DFT results

When the reaction aniline → NHPh* + H* (by N-H scission) on bare Cu(110) slab (1.08 nm² cell) is calculated with optB88-vdW//r2SCAN+rVV10 (remark: not checked against measurements), the E(adsorbed products) − E(separated reactants), with the surface annealed is -0.92 eV. We ran rev-vdW-DF2 on the reaction Ir(CH3CH(CH2)CH3)F5* → Ir(CH3C(CH2)CH3)F5* + H* on Al/Ir-terminated IrAl(110) (remark: this method puts whole depositions too far uphill; a bond is so stretched that an adsorbate may be little more than its pieces) and found that its Δ_rE for separately adsorbed species is -0.14 eV. We ran optB88-vdW//rev-vdW-DF2 on the elementary step cyclo[C(CC)CCH(O)CCHCH]* → cyclo[CCCH(O)CCHCH]* + C2* over Mo(111) (remark: not checked against measurements) and found that its Δ_rE for separately adsorbed species is 0.04 eV. When the step with initial state cyclo[C(CH(CH3)2)CH2CH2CH(CH3)CHCH]* and final state cyclo[C(CH(CH3)2)CH2CH2C(CH3)CHCH]* + H* on Ru (10-11) is calculated with optB88-vdW//rev-vdW-DF2 (remark: not checked against measurements), the Δ_rE for separately adsorbed species is -0.49 eV. When the reaction Al(C2H5)3Cl* + CoCl* → Al(C2H5)2Cl* + Co(C2H5)Cl* on Al/Co-terminated CoAl(110) is calculated with RPBE//rev-vdW-DF2 (remark: this method puts whole depositions too far uphill; the program warned about an electronic state), the Δ_rE for separately adsorbed species is -0.73 eV. When the reaction MoO2Cl2 → MoO2Cl2* (between the inhibitors) at a full inhibitor layer of benzotriazole (bound by benzotriazole → C6H4N3* + ½ H2; 5.0 per nm²), less one molecule per cell, on bare TiN(100) (1.78 nm² cell) is calculated with rev-vdW-DF2//r2SCAN+rVV10 (remark: not checked against measurements), the final-state energy with products adsorbed, relative to reactants at infinite separation is -1.49 eV. When the reaction Mo(CO)6 → Mo(CO)5* + CO* at a full inhibitor layer of benzenethiol (bound by PhSH → C6H5* + S* + ½ H2; 2.0 per nm²), less one molecule per cell, on bare W(110) slab (1.48 nm² cell) is calculated with r2SCAN+rVV10 (remark: not checked against measurements; other bonds change too), the final-state energy with products adsorbed, relative to reactants at infinite separation is -4.81 eV. We ran HSE06-D3(BJ)//r2SCAN+rVV10 with a CCSD(T) cluster correction on the etch step (*Ge)2SiH2 + H(g) → (*Ge)SiH3 + *Ge• (H• breaking the Si-Ge back bond, from the Si side; once the site has reacted with 1 H2) on (100)-(2×1) Si0.5Ge0.5 with one H on each dimer atom (at a site where one Si atom starts bonded to H at 1.49, H at 1.49, Ge at 2.38, Ge at 2.38 Å, 1.22 nm² cell) (remark: not checked against measurements; one random arrangement of the alloy) and found that its ΔE from the separated reactants to the product is -1.19 eV. We ran optB88-vdW//rev-vdW-DF2 on Rh(CH2CHCH2)(CO)* → Rh(CH2CHCH2)* + CO* on Rh(211) (remark: this method puts whole depositions too far uphill) and found that its Δ_rE for separately adsorbed species is -0.04 eV. We ran r2SCAN on r2SCAN+rVV10 geometries on the reaction Si-CH3 + CH3OH → Si-OCH3 + CH4 of one molecule with one Si-CH3 bond in organosilica glass (SiCOH) with Si:CH3 = 3:2 (model composition Si27C18O45H54) (at one 1.83 Å bond picked as typical, with the attacked Si bonded to 3 O and 1 C, and the leaving C to 3 H and 1 Si at angles of 108°, 111° and 113° to the bond) (remark: the same calculation in r2SCAN+rVV10 missed its lab check on reaction energies; the glass is a bond-switching model) and found that its reaction energy E_rxn (w.r.t. the isolated molecule and bare glass, by-product outgassed, negative if downhill) is -1.18 eV. When the loss of one H atom from adsorbed CH3NH to the Al/Ni-terminated NiAl(110) surface, leaving CH3N* and H* is calculated with RPBE//rev-vdW-DF2 (remark: not checked against measurements), the Δ_rE for separately adsorbed species is -0.13 eV. When the reaction Hf(NH2)I* → Hf(HI)(NH)* on Hf/N-terminated HfN(100) is calculated with r2SCAN+rVV10//rev-vdW-DF2 (remark: this method puts whole depositions too far uphill; the program warned about an electronic state), the Δ_rE for separately adsorbed species is 2.41 eV. We ran HSE06-D3(BJ)//r2SCAN+rVV10 on the etch step (*O)3SnF + HF(g) → (*O)2SnF2···*OH (HF adding across the Sn-O back bond; Sn in place of the reacting Si atom) on α-cristobalite SiO2(101) with 4.9 single silanols per nm² (1.63 nm² cell) (remark: not checked against measurements) and found that its reaction energy ΔE_r (product relative to isolated reactants) is -0.71 eV. When the reaction C2H4(g) → C2H4* (addition to dangling bonds; one C atom bonds to each site) at two neighbouring rebonded atoms at a step's foot (bare Si and bare Si) on otherwise H-terminated Si(001)-(2×1) with rebonded SB steps (4.73 nm² cell) is calculated with r2SCAN+rVV10 (remark: not checked against measurements), the ΔE_rxn from the separated reactants to the product is -2.64 eV. We ran rev-vdW-DF2 on the reaction NiCp2* → Ni(cyclo[CCHCHCHCH])(Cp)* + H* on Si-terminated NiSi2(111) (remark: this method puts whole depositions too far uphill) and found that its Δ_rE for separately adsorbed species is -1.00 eV. When the reaction C6H6* → cyclo[CCHCHCHCHCH]* + H* on Si-terminated tetragonal WSi2(112) is calculated with r2SCAN+rVV10//rev-vdW-DF2 (remark: not checked against measurements), the Δ_rE for separately adsorbed species is -0.38 eV. When the reaction Mo(CH3NCH2)(N(CH3)2)* → Mo(N(CH3)2)* + CH3NCH2* on Si-terminated Mo3Si(110) is calculated with RPBE//rev-vdW-DF2 (remark: this method puts whole depositions too far uphill), the Δ_rE for separately adsorbed species is 0.55 eV. When COOH* → CO* + OH* on the Sc/Si-terminated ScSi(010) surface (lattice parameters c < a < b) is calculated with optB88-vdW//rev-vdW-DF2 (remark: not checked against measurements; the program warned about an electronic state), the Δ_rE for separately adsorbed species is -1.42 eV. When the loss of one H atom from adsorbed SiHF2 to the Ni/Si-terminated NiSi(111) surface, leaving SiF2* and H* is calculated with r2SCAN+rVV10//rev-vdW-DF2 (remark: not checked against measurements), the Δ_rE for separately adsorbed species is -0.64 eV. When HCN* dissociation to CN* + H* at the (111) surface of iridium is calculated with optB88-vdW//rev-vdW-DF2 (remark: not checked against measurements), the Δ_rE for separately adsorbed species is 0.05 eV. When the reaction RhCl(CO)2* + AlCl2* → Rh(CO)2* + AlCl3* on Al/Rh-terminated RhAl(110) is calculated with optB88-vdW//rev-vdW-DF2 (remark: this method puts whole depositions too far uphill), the Δ_rE for separately adsorbed species is -0.61 eV. We ran ωB97M-V//r2SCAN+rVV10 on the etch step ClF3(g) → ClF (near the surface, with no covalent bond to it) + F (on 1 Hf and 1 O) + F (on 2 Hf) (ClF3 breaking its Cl-F bond) on adsorbate-free m-HfO2(001) (1.06 nm² cell) (remark: not checked against measurements; the surface is metastable, as it has a lower form) and found that its ΔE from the separated reactants to the product is -2.86 eV. When the Langmuir–Hinshelwood reaction between MoO2(NH2)Cl2* and H* giving MoO2(NH2)Cl* and HCl* on Mo/N-terminated beta-Mo2N(001) is calculated with r2SCAN+rVV10//rev-vdW-DF2 (remark: this method puts whole depositions too far uphill), the Δ_rE for separately adsorbed species is 0.90 eV. When the reaction Ta(HN(CH3)2)(N(CH3)2)4N* → Ta(N(CH3)2)4N* + HN(CH3)2* on N-terminated ε-TaN(10-11) is calculated with optB88-vdW//rev-vdW-DF2 (remark: this method puts whole depositions too far uphill), the Δ_rE for separately adsorbed species is -2.67 eV. We ran rev-vdW-DF2 on bond cleavage in SiH4* giving SiH3* + H* on Si-terminated C54-TiSi2(111) after preadsorption of 10.3 Cl atoms nm⁻² (1.36 nm² cell) (remark: not checked against measurements; the surface itself rearranges; the layer rearranges into a lower form than its reference; an adsorbed state may be short-lived; the layer has a lower arrangement that the search missed; may include a further rebuilding of the surface) and found that its Δ_rE for separately adsorbed species is 0.20 eV. When the reaction Ru(tmm)(CO)3 → Ru(tmm)(CO)2* + CO (Ru(tmm)(CO)3 = tricarbonyl(trimethylenemethane)ruthenium) at a full inhibitor layer of methanesulfonic acid (bound by MeSO3H + NH2* → CH3SO3* + NH3; 3.4 per nm²), less one molecule per cell, on amorphous Si3N4 surface with 4.3 NH2 nm⁻² and 4.3 NH nm⁻² (1.16 nm² cell) is calculated with rev-vdW-DF2//r2SCAN+rVV10 (remark: not checked against measurements; its edge-sharing tetrahedra may be unusually reactive; one patch of a glass that a learned potential made; the slab has a lower form), the final-state energy with products adsorbed, relative to reactants at infinite separation is 0.73 eV and the ΔE_rxn (separated reactants → separated products) is 0.89 eV. We ran r2SCAN+rVV10//rev-vdW-DF2 on the reaction MoCl4* + SiH3* → MoCl3* + SiH3Cl* on Si-terminated hexagonal MoSi2(10-11) (remark: this method puts whole depositions too far uphill; the surface itself rearranges) and found that its Δ_rE for separately adsorbed species is 0.20 eV. We ran optB88-vdW//rev-vdW-DF2 on dissociation of adsorbed Si2H6 into adsorbed SiH3SiH2 and an adsorbed H atom on Ni-terminated δ-Ni2Si(100) (axes b < a < c) (remark: not checked against measurements; a bond is so stretched that an adsorbate may be little more than its pieces) and found that its Δ_rE for separately adsorbed species is -0.10 eV. We ran RPBE//rev-vdW-DF2 on the surface reaction CH3OH(ads) + Cl(ads) → CH3O(ads) + HCl(ads) on Co(0001) (remark: not checked against measurements) and found that its Δ_rE for separately adsorbed species is 1.04 eV. We ran rev-vdW-DF2 on the reaction P2* → 2 P* on Al-terminated Al3Ti(110) (remark: not checked against measurements) and found that its Δ_rE for separately adsorbed species is 0.19 eV. We ran optB88-vdW//rev-vdW-DF2 on H transfer from adsorbed SiH2OC(CH3)(CHC(CH3)(O)) to the Si-terminated (011) surface of MnP-type RhSi (lattice constants b < a < c) to form SiHOC(CH3)(CHC(CH3)(O))* and H* (remark: not checked against measurements) and found that its Δ_rE for separately adsorbed species is -0.20 eV. We ran r2SCAN+rVV10//rev-vdW-DF2 on the reaction of adsorbed IrCl(CO)3 with adsorbed H to give adsorbed Ir(CO)3 and HCl on silicon-terminated IrSi(011) (lattice constants b < a < c) (remark: this method puts whole depositions too far uphill) and found that its Δ_rE for separately adsorbed species is 0.63 eV.